Simulation summary

When SnY6As2S3 in C2/m is calculated with r2SCAN, the ⟨q_Bader⟩(Y) is 1.77 e, the ⟨q_Bader⟩(Sn) is -1.90 e, the ⟨q_Bader⟩(As) is -1.93 e and the ⟨q_Bader⟩(S) is -1.61 e.
We ran r2SCAN+U+rVV10 on Tl3MoBr7 in Cm and found that its ⟨q_Bader⟩(Tl) is 0.76 e, its ⟨q_Bader⟩(Mo) is 1.55 e and its ⟨q_Bader⟩(Br) is -0.55 e.
When AlY4TeSe2 in P2/m is calculated with r2SCAN+rVV10, the ⟨q_Bader⟩(Y) is 1.63 e, the ⟨q_Bader⟩(Al) is -1.86 e, the ⟨q_Bader⟩(Te) is -1.50 e and the ⟨q_Bader⟩(Se) is -1.57 e.
We ran r2SCAN on Pb6Rh3Ba in Cmcm and found that its ⟨q_Bader⟩(Ba) is 1.25 e, its ⟨q_Bader⟩(Rh) is -0.55 e and its ⟨q_Bader⟩(Pb) is 0.07 e.
We ran r2SCAN+rVV10 on RbPbCuBr4 in P21/m and found that its ⟨q_Bader⟩(Rb) is 0.86 e, its ⟨q_Bader⟩(Pb) is 1.22 e, its ⟨q_Bader⟩(Cu) is 0.50 e and its ⟨q_Bader⟩(Br) is -0.64 e.
When GaCo2Sc5 in I4/mcm is calculated with r2SCAN, the ⟨q_Bader⟩(Sc) is 1.31 e, the ⟨q_Bader⟩(Co) is -2.11 e and the ⟨q_Bader⟩(Ga) is -2.31 e.
We ran r2SCAN on Fr2EuAgF6 in Fm-3m and found that its ⟨q_Bader⟩(Fr) is 0.93 e, its ⟨q_Bader⟩(Ag) is 0.83 e, its ⟨q_Bader⟩(Eu) is 2.20 e and its ⟨q_Bader⟩(F) is -0.82 e.
We ran r2SCAN on VW2Cr in P4/mmm and found that its ⟨q_Bader⟩(V) is 0.76 e, its ⟨q_Bader⟩(W) is -0.48 e and its ⟨q_Bader⟩(Cr) is 0.21 e.
When Zn2Cr5P6O24 in P-1 is calculated with r2SCAN+U, the ⟨q_Bader⟩(Zn) is 1.43 e, the ⟨q_Bader⟩(Cr) is 1.91 e, the ⟨q_Bader⟩(P) is 3.89 e and the ⟨q_Bader⟩(O) is -1.49 e.
We ran r2SCAN on Cr3PtP4 in Pm and found that its ⟨q_Bader⟩(Cr) is 0.99 e, its ⟨q_Bader⟩(Pt) is -0.32 e and its ⟨q_Bader⟩(P) is -0.67 e.
When Au6Rb12O in R-3 is calculated with r2SCAN, the ⟨q_Bader⟩(Rb) is 0.68 e, the ⟨q_Bader⟩(Au) is -1.09 e and the ⟨q_Bader⟩(O) is -1.49 e.
We ran r2SCAN+rVV10 on KAuNpTe3 in Cmcm and found that its ⟨q_Bader⟩(K) is 0.81 e, its ⟨q_Bader⟩(Au) is -0.42 e, its ⟨q_Bader⟩(Np) is 1.70 e and its ⟨q_Bader⟩(Te) is -0.69 e.
We ran r2SCAN+rVV10 on ordered Ba2.5Sr2.5Bi3 in Amm2 and found that its ⟨q_Bader⟩(Ba) is 1.10 e, its ⟨q_Bader⟩(Sr) is 1.33 e and its ⟨q_Bader⟩(Bi) is -1.93 e.
We ran r2SCAN on MnTi2Zr in Immm and found that its ⟨q_Bader⟩(Zr) is 0.82 e, its ⟨q_Bader⟩(Ti) is 0.56 e and its ⟨q_Bader⟩(Mn) is -1.94 e.
We ran r2SCAN on EuSi2O2N2 in P1 and found that its ⟨q_Bader⟩(Eu) is 1.61 e, its ⟨q_Bader⟩(Si) is 3.23 e, its ⟨q_Bader⟩(O) is -1.62 e and its ⟨q_Bader⟩(N) is -2.42 e.
When LaAc2CuS5 in Cmc21 is calculated with r2SCAN, the ⟨q_Bader⟩(La) is 1.88 e, the ⟨q_Bader⟩(Cu) is 0.42 e, the ⟨q_Bader⟩(Ac) is 2.08 e and the ⟨q_Bader⟩(S) is -1.29 e.
We ran r2SCAN on Ga2Rh3Ta in P4/mmm and found that its ⟨q_Bader⟩(Ta) is 1.17 e, its ⟨q_Bader⟩(Rh) is -0.82 e and its ⟨q_Bader⟩(Ga) is 0.64 e.
When CsHI6 in P-1 is calculated with r2SCAN+rVV10, the ⟨q_Bader⟩(Cs) is 0.83 e, the ⟨q_Bader⟩(H) is 0.11 e and the ⟨q_Bader⟩(I) is -0.16 e.
We ran r2SCAN on Ga3NiZr4 in Pmm2 and found that its ⟨q_Bader⟩(Zr) is 1.39 e, its ⟨q_Bader⟩(Ni) is -1.54 e and its ⟨q_Bader⟩(Ga) is -1.34 e.
We ran r2SCAN on CuGd in Pm-3m and found that its ⟨q_Bader⟩(Gd) is 1.30 e and its ⟨q_Bader⟩(Cu) is -1.30 e.
When IrZnGe2 in Cmcm is calculated with r2SCAN, the ⟨q_Bader⟩(Ir) is -1.11 e, the ⟨q_Bader⟩(Zn) is 0.55 e and the ⟨q_Bader⟩(Ge) is 0.28 e.
We ran r2SCAN+rVV10 on C8H6CdCl2N4 in Cmcm and found that its ⟨q_Bader⟩(Cd) is 1.24 e, its ⟨q_Bader⟩(C) is 0.27 e, its ⟨q_Bader⟩(N) is -0.71 e, its ⟨q_Bader⟩(H) is 0.13 e and its ⟨q_Bader⟩(Cl) is -0.68 e.
When Ir2La4Se in R-3m is calculated with r2SCAN+rVV10, the ⟨q_Bader⟩(La) is 1.29 e, the ⟨q_Bader⟩(Ir) is -1.92 e and the ⟨q_Bader⟩(Se) is -1.34 e.
We ran r2SCAN on Na2DyWO4(PO4) in Ibca and found that its ⟨q_Bader⟩(Na) is 0.91 e, its ⟨q_Bader⟩(Dy) is 2.29 e, its ⟨q_Bader⟩(W) is 2.94 e, its ⟨q_Bader⟩(P) is 3.88 e and its ⟨q_Bader⟩(O) is -1.36 e.
When Al4CoGdSi2 in P4/mmm is calculated with r2SCAN, the ⟨q_Bader⟩(Gd) is 1.52 e, the ⟨q_Bader⟩(Co) is -4.29 e, the ⟨q_Bader⟩(Al) is 1.71 e and the ⟨q_Bader⟩(Si) is -2.04 e.
When Al4CoHf in Pmma is calculated with r2SCAN, the ⟨q_Bader⟩(Hf) is 1.22 e, the ⟨q_Bader⟩(Co) is -4.56 e and the ⟨q_Bader⟩(Al) is 0.83 e.
We ran r2SCAN+U on Rb2Co(H2P2O7)2·2H2O in P-1 and found that its ⟨q_Bader⟩(Rb) is 0.91 e, its ⟨q_Bader⟩(Co) is 1.51 e, its ⟨q_Bader⟩(H) is 0.66 e, its ⟨q_Bader⟩(P) is 3.87 e and its ⟨q_Bader⟩(O) is -1.50 e.
We ran r2SCAN on Nd2MoO10Se2 in P-1 and found that its ⟨q_Bader⟩(Nd) is 2.33 e, its ⟨q_Bader⟩(Mo) is 2.74 e, its ⟨q_Bader⟩(Se) is 2.10 e and its ⟨q_Bader⟩(O) is -1.16 e.
When Ga8YCa2 in Immm is calculated with r2SCAN, the ⟨q_Bader⟩(Ca) is 1.39 e, the ⟨q_Bader⟩(Y) is 1.66 e and the ⟨q_Bader⟩(Ga) is -0.56 e.
When Sn3GaNi4La2 in P-4m2 is calculated with r2SCAN, the ⟨q_Bader⟩(La) is 1.54 e, the ⟨q_Bader⟩(Ni) is -0.59 e, the ⟨q_Bader⟩(Ga) is -0.09 e and the ⟨q_Bader⟩(Sn) is -0.20 e.
We ran r2SCAN+rVV10 on C8H13N3O5 in P21 and found that its ⟨q_Bader⟩(C) is 0.83 e, its ⟨q_Bader⟩(H) is 0.19 e, its ⟨q_Bader⟩(O) is -1.21 e and its ⟨q_Bader⟩(N) is -1.02 e.
We ran r2SCAN on BiZn6Ag6 in Immm and found that its ⟨q_Bader⟩(Ag) is -0.18 e, its ⟨q_Bader⟩(Zn) is 0.14 e and its ⟨q_Bader⟩(Bi) is 0.24 e.